With DFT (r2SCAN), we obtain for Cs2TlZrOF5 [#107] a ΔE_hull of 27 meV atom⁻¹, a cohesive energy of 4.78 eV per atom, a crystal density of 5.22 g/cm^3 and a formation energy E_f calculated with spin–orbit coupling (SOC) of -3.128 eV per atom.
With DFT (r2SCAN), we obtain for Hf5MnCo4 [P4/mmm] a 5d orbital population per Hf atom (occupied states) of 3.2, a DOS-weighted average of E − EF over occupied Hf 5d states of -2.46 eV, a 3d orbital population per Mn atom (occupied states) of 6.0, a DOS-weighted average of E − EF over occupied Mn 3d states of -1.17 eV, a 3d orbital population per Co atom (occupied states) of 7.8 and a DOS-weighted average of E − EF over occupied Co 3d states of -2.42 eV.
With DFT (r2SCAN), we obtain for Cu2Ti5S10 [#2] a DOS(EF) of 0.45 per eV per atom.
Calculations on Cs2OsO2Br4 [#139] with r2SCAN+rVV10 yield an electron DOS effective mass of 2.6 m_0, an effective conduction band density of states (300 K) of 1e+20 cm^-3, an energy offset of the second conduction band from the first of 0.05 eV, a hole effective mass mh* of 2.5 m_0, a hole DOS mass mdh of 5.3 m_0 and an effective density of states in the valence band at 300 K of 3e+20 cm^-3.
Calculations on SrRu2GeAs [#107] with DFT (r2SCAN) yield a V/N of 19.2 Å³/atom.
With r2SCAN+rVV10, we obtain for K2TlHgBr5 [#36] an occupied Hg 5d band centre relative to the VBM of -5.93 eV, a 4p orbital population per Br atom (occupied states) of 5.6 and an occupied Br 4p band centre relative to the VBM of -1.72 eV.
With DFT (r2SCAN), we obtain for Na2ZrS3 [#12] a V/N of 21.0 Å³/atom.
With DFT (r2SCAN), we obtain for ScGaAl [#62] an interband contribution to ε2 at 0.5 eV of 42, an interband contribution to ε2 at 0.75 eV of 41, an interband contribution to ε2 at 1 eV of 34, an interband contribution to ε2 at 1.25 eV of 29, an interband contribution to ε2 at 1.5 eV of 24 and an interband contribution to ε2 at 2 eV of 21.